Calculated properties

formula, space group, system, method, remark, result
ramsdellite TiO₂, -, "Ir_Ti, 1-in-8 replacement", r2SCAN+rVV10, -, substitution energy 8.14 eV
Hf₂Zr₂TaS₁₀, "P-3m1, trigonal", "neutral V_S (site 2 of 5), 45-atom supercell, referenced to the pure elements", LDA, doubtful: it includes the strain energy of another functional's geometry, formation energy 2.53 eV
Au₅AgZn₄, "P4/mmm, tetragonal", "(110) face, t_film = 8.6 Å", PET-MAD-S 1.6 (machine-learned potential), -, surface energy 0.92 J/m²
Nb₄Ru, "C2/m, monoclinic", "(100) face, t_film = 12.9 Å", r2SCAN, -, density of states within about 0.2 eV of the Fermi level 0.899 states/eV per atom
Ba₃Rh, "Cmcm, orthorhombic", "(100) face, t_film = 10.6 Å", r2SCAN, -, mean distance to the nearest neighbour 2.944 Å; distance between the film's outermost nuclei 10.01 Å; shortest distance between two atoms 2.586 Å
ScZr4In, C2/m, "Hf substituting for Sc, 1 in 6", LDA, -, density of states within about 0.4 eV of the Fermi level 1.205 states/eV per atom
Cu2STe, I-42d, "neutral S-on-Cu antisite, 32-atom cell, from the pure elements", SevenNet-l3i5 (machine-learned potential), -, formation energy 0.78 eV
Rb₂AgTaS₄, "Fddd, orthorhombic", "(010) face, t_film = 13.5 Å", PET-OMAD-S (machine-learned potential), -, surface energy 0.21 J/m²